DFT results

Formula & System & Functional & Remark & Shortest Al-Nb bond length between adsorbate and surface [angstrom] \\
\hline
AlCl3/Nb(110), clean surface & non-dissociative adsorption, θ = 0.81 nm⁻² & rev-vdW-DF2 & at best metastable, as a reacted form is lower in r2SCAN+rVV10 & 2.75 \\